First-principles data

[r²SCAN] substitutional Na on the Ti site in amorphous Ti35Al15N50, mean over sites (remark: not checked against measurements; a learned potential made the glass; only 1 site gave a value; sites were chosen for an easy hop of the host's atom): barrier to hop into a neighbouring Ti vacancy = 0.21 eV
[PBEsol on r2SCAN geometries] substitutional Bi on the Ti site in amorphous Ti47N33O20, mean over sites (remark: not checked against measurements; a learned potential made the glass; other atoms move most in some hops; some hops don't start from their lowest state; only 2 sites gave a value; sites were chosen for an easy hop of the host's atom): barrier to hop into a neighbouring Ti vacancy = 0.28 eV
[PBEsol on r2SCAN geometries] substitutional Y on the Ti site in amorphous Ti38B25N37, mean over sites (remark: not checked against measurements; a learned potential made the glass; sites were chosen for an easy hop of the host's atom): barrier to hop into a neighbouring Ti vacancy = 0.30 eV